Q: What does DFT (r2SCAN) give for HgRbF3 in P4/mmm?
A: The magnetic moment is 0.00 μB/atom.